DFT results

crystal, space group, system, theory, remark, net magnetic moment [μB per atom], expt.
CoPd2Zn, P4mm, +0.75% biaxial strain in the (001) plane, LDA, -, 0.42, -
tetragonal Eu2AgGa7, P-4m2, -, PBE+U, -, 0.00, -
Fe5Si, P-3m1, -, LDA, -, 1.61, -
tetragonal Lu2Ni3MnGe4, P-4m2, -, r2SCAN, doubtful, 0.35, -
orthorhombic Mn2FeCo4Ni5, Pmm2, (001) plane strained biaxially by +1.5%, PBEsol, -, 1.28, -
hexagonal NdCuPb, P63/mmc, -, PBEsol, not the ground state, 1.13, -
tetragonal TaZrTi2O8, P422, -, PBEsol, -, 0.08, -
cubic Mn8V3CrIr4, Pm-3m, at the lattice parameters of Ti8V3CrIr4, r2SCAN, doubtful, 1.54, -
tetragonal CeIrSn3, I4mm, -, PBEsol+SOC, -, 0.16, -
rhombohedral HfNbMoS6, R3, -, rVV10, not the ground state, 0.15, -
cubic Nd3FeSn, Pm-3m, -, r2SCAN, doubtful, 1.97, -
TiNiSi-type MnCoSi, -, (001) plane strained biaxially by +2%, r2SCAN, -, 1.32, -
monoclinic CrRh2Te4, C2/m, -, BLYP, -, 0.47, -
cubic VPd7, Fm-3m, -, PBEsol, -, 0.15, -
tetragonal Ni8Si, I4/mmm, -, MN15-L, -, 0.47, -
CaCoS2O8, C2/m, -, r2SCANh, -, 0.25, -
orthorhombic Ru3Co2Rh3, Pmm2, under 7.5 GPa, PBEsol, doubtful, 0.23, -
orthorhombic Na2CoSe2, Ibam, 120-degree spiral spin configuration, PBEsol, -, 0.00, -
TiCo3Ni5, Imm2, -, r2SCAN, doubtful, 0.74, -
monoclinic CoPtAl2, P21, -, PBEsol, -, 0.16, -
triclinic CrPt4, P-1, (100) plane strained biaxially by -3.6%, MGGAC, -, 0.00, -
monoclinic FeO2Cl, C2/m, -, HSE06, -, 0.00, -
orthorhombic BaCaMnO4, Fmm2, -, PBEsol, doubtful: it relaxed to a cell whose proportions differ from the given one's by over 8%, 0.00, -
tetragonal ScCr2Ge2, I4/mmm, "under biaxial strain of -1.5% in the (001) plane, other dimensions fixed", PBEsol, -, 0.00, -
tetragonal FePt6Zn, P4/mmm, -, PBEsol, -, 0.51, -
CrCo3, Pmmn, -, vdW-DF-cx, -, 0.22, -
orthorhombic La2Mn2O5, Pbam, at the lattice parameters of La2Cu2O5, r2SCAN, -, 0.89, -
orthorhombic SmCuGe, Cmcm, -, PBEsol, -, 0.00, -
monoclinic CoNi, C2/m, -, LDA, -, 1.13, "CoNi (Fm-3m): saturation moment per atom 1.2 μB (extrapolated to 0 K and infinite field, magnetic induction)"
cubic Y2MnS4, Fd-3m, "ε = +3% along [001], all other strain components zero", PBEsol, -, 0.71, -
B2 uranium monoarsenide, -, -, r2SCAN, -, 1.49, -
tetragonal FePb2TaO6, I4/m, -, PBEsol+SOC, not the ground state, 0.50, -